Calculated properties

HF-modified (6.9 nm⁻²) reconstructed a-Si<sub>3</sub>N<sub>4</sub> surface with NH<sub>2</sub> and NH, recoil ejection of SiF2(NH2)(NH3) from the surface, kick along the outward normal to the group fragment of 1 Si, 2 F, 2 N and 5 H as a whole, which has 1 Si-N bond to the surface and whose Si lies 1.24 Å below the highest atom, 1.16 nm² cell at 0 K by r2SCAN (remark: a learned potential made the glass) -> pre-kick Si-N surface-attachment bond length 1.74 angstrom, average length of the Si-N bonds within the group before the kick 1.89 angstrom, average length of the Si-F bonds within the group before the kick 1.64 angstrom, average length of the N-H bonds within the group before the kick 1.02 angstrom, net charge of the group from Bader analysis before the impulse 0.75 e, Bader charge on the kicked Si atom before the kick 3.18 e